a mean-field microkinetic model on RPBE//rev-vdW-DF2 (worse than guessing on published processes) run on MoCl4-then-SiH4 thermal ALD of MoSi2 on Mo/Si-terminated tetragonal MoSi2 (110), doses: 10 Pa for 2 s then 100 Pa for 10 s, with 5 s purges (remark: this model missed its lab check; no growth of MoSi2; that may be false, as this functional puts deposition too far uphill) finished: net Mo atom uptake per ALD cycle at 100 °C = 0.00 atoms/nm², net Si atom uptake per ALD cycle at 100 °C = 0.00 atoms/nm²
a mean-field microkinetic model on RPBE//rev-vdW-DF2 (worse than guessing on published processes) run on thermal ALD of Mo5Si3 on Si-terminated Mo5Si3(110) from Mo((CH3)3CN)2(N(CH3)2)2, then SiCl4, then H2, doses: 10 Pa for 2 s then 100 Pa for 10 s then 100 Pa for 10 s, with 5 s purges (remark: this model missed its lab check; growth from the precursor alone may be false; the model has no sink for the precursor's carbon, so any that stays limits growth; some by-products' volatility is assumed; saturation is unsure, as dense layers rebuild the surface; no growth of Mo5Si3; that may be false, as this functional puts deposition too far uphill) finished: net Mo atom uptake per ALD cycle at 100 °C = 0.00 atoms/nm², net Si atom uptake per ALD cycle at 100 °C = 0.00 atoms/nm², net Mo atom uptake per ALD cycle at 200 °C = 0.00 atoms/nm², net Si atom uptake per ALD cycle at 200 °C = 0.00 atoms/nm², net Mo atom uptake per ALD cycle at 300 °C = 0.00 atoms/nm², net Si atom uptake per ALD cycle at 300 °C = 0.00 atoms/nm²
a mean-field microkinetic model on RPBE//rev-vdW-DF2 (worse than guessing on published processes) run on thermal ALD of Mo on Mo(110) using Mo(C6H6)2 and O3, doses: 10 Pa for 2 s then 100 Pa for 10 s, with 5 s purges (remark: this model missed its lab check; the model has no sink for the precursor's carbon, so any that stays limits growth; saturation is unsure, as dense layers rebuild the surface; self-limited growth; the precursor alone deposits more if its residues can form a compound) finished: net Mo atom uptake per ALD cycle at 300 °C = 26 atoms/nm², net Mo atom uptake per ALD cycle at 400 °C = 28 atoms/nm²